Simulation summary

diffusion of the pair of substitutional As and a vacancy on Si sites along the Σ11 (113)[1-10] symmetric tilt grain boundary in fluorite CoSi2 by r²SCAN (remark: not checked against measurements) -> segregation energy relative to the same defect in bulk CoSi2 (negative = favourable) -1.74 eV
diffusion of the interstitial O along the coincidence interface of Si-terminated CoSi2(111) with Ru(0001), 7:13 coincidence cell, rotation angle 5.2°, Ru strained by 2% and 2% by PBEsol (remark: the same calculation in r2SCAN missed its lab check; an idealized interface) -> segregation energy relative to the same defect in bulk CoSi2 (negative = favourable) -0.77 eV
diffusion of the pair of substitutional Cl and a vacancy on Co sites along the coincidence interface of Si-terminated CoSi2(111) with β-Si3N4(0001), commensurate 4:1 interface supercell, rotated 0°, Si3N4 strained -1.2%/-1.2% by RPBE (remark: the same calculation in r2SCAN missed its lab check; an idealized interface; depends on the coverage, as the cell is narrow) -> segregation energy relative to the same defect in bulk CoSi2 (negative = favourable) -1.24 eV